Computed values

r²SCAN molecular dynamics run on InP (F-43m), recoiling P atom, bonded to 4 In, 144-atom cell at 0 K, kicked along [-0.2 -1 -0.57], 29° from pointing at a bonded neighbour, on a line that passes 1.2 Å from the In atom 2.2 Å ahead, one trajectory after a recoil of 14.3 eV finished: time to peak potential energy = 192.9 fs, PKA displacement at the potential energy maximum = 3.89 angstrom, In–In distance of closest approach in the simulation cell = 2.68 angstrom, In–P distance of closest approach in the simulation cell = 1.80 angstrom, P–P distance of closest approach in the simulation cell = 1.85 angstrom
r²SCAN molecular dynamics run on cubic BN (F-43m), B primary knock-on atom (PKA), PKA bonded to 4 N, 184-atom supercell, T = 0 K, recoil about 3° off [-1-1-1] and 68° from the direction to a bonded neighbor, impact parameter 0.2 Å with the N atom 4.7 Å ahead, single trajectory at a PKA energy of 61.6 eV finished: time to peak potential energy = 43.8 fs, PKA displacement at the potential energy maximum = 3.17 angstrom, B–B distance of closest approach in the simulation cell = 1.45 angstrom, B–N distance of closest approach in the simulation cell = 0.86 angstrom, N–N distance of closest approach in the simulation cell = 1.79 angstrom
r²SCAN molecular dynamics run on N2OSi2, N primary knock-on atom (PKA), sinoite, lattice axes ordered c < b < a, site with 3 bonds to Si, 200-atom cell, 0 K, primary knock-on directed roughly 3° off [010], 26° from the nearest bond direction, line passing 0.6 Å from the N atom 2.8 Å ahead, single MD trajectory, recoil energy 27.1 eV finished: time to peak potential energy = 41.3 fs, PKA displacement at the potential energy maximum = 2.65 angstrom, N–N distance of closest approach in the simulation cell = 1.35 angstrom, N–O distance of closest approach in the simulation cell = 2.15 angstrom, N–Si distance of closest approach in the simulation cell = 1.19 angstrom, O–O distance of closest approach in the simulation cell = 2.70 angstrom
r²SCAN molecular dynamics run on AlAs (F-43m), recoiling Al atom, bonded to 4 As, 144-atom cell at 0 K, kicked about 3° off [110], 38° from pointing at a bonded neighbour, on a line that passes 0.2 Å from the Al atom 4.0 Å ahead, one trajectory after a recoil of 11.9 eV finished: time to peak potential energy = 140.0 fs, PKA displacement at the potential energy maximum = 4.65 angstrom, Al–Al distance of closest approach in the simulation cell = 2.42 angstrom, Al–As distance of closest approach in the simulation cell = 1.86 angstrom, As–As distance of closest approach in the simulation cell = 2.99 angstrom